We ran HSE06 on r²SCAN geometries on an In atom (neighbours O at 2.03, 2.06, 2.07 and 2.08 Å; nearest metal In at 3.36 Å; 5.95 Å from the defect) at an O vacancy holding one H (charge 0; as H on metal; the missing O was bonded to 2 Ga and 1 Zn; nearest metals Ga at 1.8 Å, Ga at 1.8 Å, In at 3.0 Å, Zn at 3.1 Å and Zn at 4.0 Å) in low-density a-InGaZnO4 (ρ = 5.24 g/cm³) (remark: a learned potential made the glass; this form is never the stable one in HSE06) and found that its atomic s spin population ρs in the PAW sphere is 0.001 electrons, its spin-up minus spin-down p occupancy of the atom's PAW sphere is 0.001 electrons and its local d spin magnetization in the PAW sphere is 0.000 electrons.